r2SCAN meta-GGA gives As on Ga's site at the perfect screw dislocation in GaP in F-43m (Burgers vector 1/2⟨110⟩, line along ⟨110⟩, core structure: glide set, reconstructed with a double period, one defect per 15.4 Å of line) a d_NN(As), bulk, q = +1 of 2.44 Å, a Löwdin charge of As in the bulk, charge state +1 of 0.32 e and a Hirshfeld moment on the As atom in the bulk crystal (q = +1) of 0.10 μB. HSE06 (relaxed in HSE06) predicts that H_O in a-InGaSnZnO (In:Ga:Sn:Zn = 2:1:1:2) (Fermi energy set to the CBM, with respect to ½O2 and ½H2) (remark: a learned potential made the glass; not checked against measurements; some of its traps are shallow in r2SCAN, and may ionise in a larger cell; at some sites another trap is over 1 eV lower) has a standard deviation of the site-dependent formation energy for the charge state q = -1 of 0.52 eV. r2SCAN+rVV10 gives the reaction O-H* + ZnEt2 → O-ZnEt* + C2H6 (first ligand exchange) on β-Si3N4(0001) with 6.0 OH and 6.0 NH per nm² (1.50 nm² cell) a zero-point vibrational contribution to the activation energy out of the adsorbed precursor state of -0.12 eV, a ZPE correction to the transition state energy, referenced to the separated reactants of -0.11 eV, a zero-point energy correction to the adsorption energy before reaction of 0.01 eV and a change in zero-point energy from the separated reactants to the separated products of 0.00 eV. r2SCAN meta-GGA gives an SnS-type monolayer of GeSe (at -2% strain along the armchair axis with the other axis held, in a form that is relaxed from a start with the two planes slid opposite ways, and the metals close together between the chalcogens, on the polar form's lattice) (remark: not checked against measurements; the gap closes away from the polar form, so it's sensitive to the k-mesh) an energy relative to the polar phase of -55.94 meV per 4-atom cell. r2SCAN on HSE06 geometries gives Mn on C's site in C in Fd-3m (charge +1, spin 1, about C3v symmetry, nucleus: C with 4 C at 1.54 Å, 3.56 Å from the atom with the most spin, mean of 6 alike) a spin-up minus spin-down electron count in the atom's Voronoi cell of 0.000 electrons. harmonic transition-state theory on RPBE//rev-vdW-DF2 gives the conversion of Hf(CH3)2* and H* to Hf(CH3)* and CH4* on the Si-terminated (210) facet of HfSi (unit cell with b < c < a) (remark: the saddle is only one stage's, and another may be higher; DFT didn't follow the whole path) a log10(k_rev/s⁻¹) at 300 °C, per site at unit coverages of 7.4. rev-vdW-DF2//r2SCAN+rVV10 gives the reaction NH3(g) + Cl* → NH2* + HCl(g) (exchange with a surface group; the molecule's H atom bonds to the surface group's Cl atom, and the rest of the molecule stays on the surface) at a surface Al atom on otherwise clean AlN(10-10) (a neighbouring N bears H, 1.23 nm² cell) (remark: not checked against measurements) an initial-state adsorption energy ΔE_ads (negative if energetically favourable) of -2.07 eV, a net energy change from isolated reactants to isolated products of 1.30 eV, a net energy change for adsorption plus surface reaction, starting from separated reactants and excluding product desorption of 0.55 eV and a gaseous product desorption energy of 0.76 eV. ωB97M-V/SMD//B3LYP-D4 gives the SiF3-NHSiH3 cluster model of silicon nitride at the fourth transition state of its aqueous Si-N bond cleavage by H3PO4 (4 further explicit waters, etchant at 1 mol/L, associative path; at this point: H transfer) a bond order (Wiberg) of the Si–N linkage to the departing fragment of 0.44, a net atomic charge of the silicon centre from intrinsic atomic orbitals of 1.93 e and an IAO-derived partial atomic charge on the N being displaced of -0.93 e.